DFT results

DFT-PBE predicts that Cs2SiAsP (Ima2) (remark: doubtful: it includes the strain energy of another functional's geometry) has an excess enthalpy over a mechanical mixture of Ibam Cs2SiP2 and Ibam Cs2SiAs2 of 2.629 meV atom⁻¹.